According to r2SCAN molecular dynamics, the recoil ejection of Mg from the surface of MgO(100) surface without adsorbates (16.2 eV recoil of an Mg lying 0.04 Å below the topmost atom (5 Mg-O bonds to the surface) at 25° to the outward normal, random open azimuth, 1.41 nm² supercell, 0 K, one trajectory) has a kinetic energy of the Mg along the normal (at 49.93 fs) of 2.19 eV, a kinetic energy of the Mg along the normal (at 64.07 fs) of 1.29 eV, a kinetic energy of the Mg along the normal (at 80.22 fs) of 0.80 eV and a kinetic energy of the Mg along the normal (at 102.54 fs) of 0.55 eV.